Simulation summary

As measured, CuAlO2 (delafossite, R-3m) has a thermal conductivity of 3.5 W/(m K) (298 K). Calculations on 2H-CuAlO2 [P6_3/mmc, no. 194] (temperature: 300) with Boltzmann equation in the hybrid HSE06 yield an average κL at 300 K (HSE06, BTE) of 61.39 W/m-K, a smallest principal value of the HSE06 BTE lattice thermal conductivity tensor at 300 K of 51.57 W/m-K, a κL,max/κL,min at 300 K (HSE06, BTE) of 1.57, a mean frequency-normalised phonon linewidth at 300 K from HSE06 Boltzmann transport of 0.84 % and a relative coherence contribution to the lattice thermal conductivity at 300 K (BTE, HSE06) of 0.38 %.
With Boltzmann equation in the hybrid HSE06, we obtain for SnGe2O6 [P-31m] (temperature: 300) an average κL at 300 K (HSE06, BTE) of 30.14 W/m-K, a smallest principal value of the HSE06 BTE lattice thermal conductivity tensor at 300 K of 29.81 W/m-K, a κL,max/κL,min at 300 K (HSE06, BTE) of 1.03, a mean frequency-normalised phonon linewidth at 300 K from HSE06 Boltzmann transport of 0.85 % and a relative coherence contribution to the lattice thermal conductivity at 300 K (BTE, HSE06) of 1.14 %.
With Boltzmann equation in the hybrid HSE06, we obtain for ScGa3HO5 [C2/m, no. 12] (temperature: 300) an average κL at 300 K (HSE06, BTE) of 13.01 W/m-K, a smallest principal value of the HSE06 BTE lattice thermal conductivity tensor at 300 K of 5.59 W/m-K, a κL,max/κL,min at 300 K (HSE06, BTE) of 4.45, a mean frequency-normalised phonon linewidth at 300 K from HSE06 Boltzmann transport of 1.26 % and a relative coherence contribution to the lattice thermal conductivity at 300 K (BTE, HSE06) of 2.33 %.
As measured, Ta2O5 (phase not stated) has a thermal conductivity of 0.12 W/(m K) (cross-plane, 0.5-2.0 um sputtered film on silicon). Calculations on Ta2O5 [C2/c, no. 15] (temperature: 300) with Boltzmann equation in the hybrid HSE06 yield an average κL at 300 K (HSE06, BTE) of 9.15 W/m-K, a smallest principal value of the HSE06 BTE lattice thermal conductivity tensor at 300 K of 2.56 W/m-K, a κL,max/κL,min at 300 K (HSE06, BTE) of 4.95, a mean frequency-normalised phonon linewidth at 300 K from HSE06 Boltzmann transport of 2.54 % and a relative coherence contribution to the lattice thermal conductivity at 300 K (BTE, HSE06) of 8.89 %.
With Boltzmann equation in the hybrid HSE06, we obtain for PdCr2F8 [P-1, no. 2] (temperature: 300) (remark: without scattering by spins) an average κL at 300 K (HSE06, BTE) of 5.88 W/m-K, a smallest principal value of the lattice thermal conductivity tensor at 300 K (HSE06) of 3.43 W/m-K and a lattice thermal conductivity anisotropy κ_max/κ_min at 300 K (HSE06) of 2.1.
With Boltzmann equation in the hybrid HSE06, we obtain for BaMgSn2O6 [C2/m, no. 12] (temperature: 300) an average κL at 300 K (HSE06, BTE) of 5.02 W/m-K, a smallest principal value of the lattice thermal conductivity tensor at 300 K (HSE06) of 3.53 W/m-K, a lattice thermal conductivity anisotropy κ_max/κ_min at 300 K (HSE06) of 1.7, a mean fractional phonon linewidth ⟨Γ/ω⟩ at T = 300 K from HSE06 of 1.9 % and a relative coherence contribution to the lattice thermal conductivity at 300 K (BTE, HSE06) of 4.20 %.
With Boltzmann equation in the hybrid HSE06, we obtain for TiGeO4 [Cmmm, no. 65] (temperature: 300, grain: 20) an average κL at 300 K (HSE06, BTE) of 18.79 W/m-K, a smallest principal value of the HSE06 BTE lattice thermal conductivity tensor at 300 K of 13.49 W/m-K, a κL,max/κL,min at 300 K (HSE06, BTE) of 2.01, a mean frequency-normalised phonon linewidth at 300 K from HSE06 Boltzmann transport of 2.45 %, a relative coherence contribution to the lattice thermal conductivity at 300 K (BTE, HSE06) of 2.62 % and a κl,avg (HSE06, T = 300 K, grain size 20 nm) of 8.4 W/m-K.
Calculations on BaAgCuSiTe4 [P31] (temperature: 300) with Boltzmann equation in the hybrid HSE06 yield an average κL at 300 K (HSE06, BTE) of 0.56 W/m-K, a smallest principal value of the HSE06 BTE lattice thermal conductivity tensor at 300 K of 0.52 W/m-K, a κL,max/κL,min at 300 K (HSE06, BTE) of 1.11, a mean fractional phonon linewidth ⟨Γ/ω⟩ at T = 300 K from HSE06 of 5.0 % and a proportion of κ_lat carried by interband phonon tunnelling at 300 K in HSE06 of 27 %.
Calculations on palmierite-type Ba3(PO4)2 (temperature: 300) with Boltzmann equation in the hybrid HSE06 yield an average κL at 300 K (HSE06, BTE) of 1.44 W/m-K, a smallest principal value of the HSE06 BTE lattice thermal conductivity tensor at 300 K of 1.32 W/m-K, a κL,max/κL,min at 300 K (HSE06, BTE) of 1.26, a mean fractional phonon linewidth ⟨Γ/ω⟩ at T = 300 K from HSE06 of 4.2 % and a relative coherence contribution to the lattice thermal conductivity at 300 K (BTE, HSE06) of 18.00 %.
Calculations on MgBe2O3 [Imm2, no. 44] (temperature: 300) with Boltzmann equation in the hybrid HSE06 yield an average κL at 300 K (HSE06, BTE) of 47.49 W/m-K, a smallest principal value of the HSE06 BTE lattice thermal conductivity tensor at 300 K of 39.31 W/m-K, a κL,max/κL,min at 300 K (HSE06, BTE) of 1.58, a mean frequency-normalised phonon linewidth at 300 K from HSE06 Boltzmann transport of 0.58 % and a relative coherence contribution to the lattice thermal conductivity at 300 K (BTE, HSE06) of 0.69 %.
With Boltzmann equation in the hybrid HSE06, we obtain for BaBe8As2P4 [Immm, no. 71] (temperature: 300) an average κL at 300 K (HSE06, BTE) of 7.87 W/m-K, a smallest principal value of the HSE06 BTE lattice thermal conductivity tensor at 300 K of 2.21 W/m-K, a κL,max/κL,min at 300 K (HSE06, BTE) of 4.92, a mean frequency-normalised phonon linewidth at 300 K from HSE06 Boltzmann transport of 1.55 % and a relative coherence contribution to the lattice thermal conductivity at 300 K (BTE, HSE06) of 3.53 %.
Calculations on Mg2CdO3 [P-3m1, no. 164] (temperature: 300) with Boltzmann equation in the hybrid HSE06 yield an average κL at 300 K (HSE06, BTE) of 9.59 W/m-K, a smallest principal value of the HSE06 BTE lattice thermal conductivity tensor at 300 K of 7.20 W/m-K, a κL,max/κL,min at 300 K (HSE06, BTE) of 1.50, a mean frequency-normalised phonon linewidth at 300 K from HSE06 Boltzmann transport of 2.05 % and a relative coherence contribution to the lattice thermal conductivity at 300 K (BTE, HSE06) of 4.30 %.